Calculated properties

Task: estimate the r²SCAN result for a two-dimensional structure of ordered Sb₂Se₁.₅S₁.₅ (remark: doubtful: it includes the strain energy of another functional's geometry).
Answer: ΔE_mix vs. isostructural 2D Sb₂S₃ and 2D Sb₂Se₃ 7.127 meV/atom

Task: estimate the PBE result for a sheet of Sb2Se2S (remark: doubtful: it includes the strain energy of another functional's geometry).
Answer: ΔE_mix vs. isostructural 2D Sb₂S₃ and 2D Sb₂Se₃ -0.313 meV/atom

Q: What does LDA give for a two-dimensional structure of ordered Sb₂Se₀.₅S₂.₅ (remark: doubtful: the cell and its end members may not have kept one structure)?
A: The ΔE_mix vs. isostructural 2D Sb₂S₃ and 2D Sb₂Se₃ is 1.562 meV/atom.

Q: What does LDA give for a two-dimensional structure of ordered Sb₂Se₂.₅S₀.₅?
A: The ΔE_mix vs. isostructural 2D Sb₂S₃ and 2D Sb₂Se₃ is -4.191 meV/atom.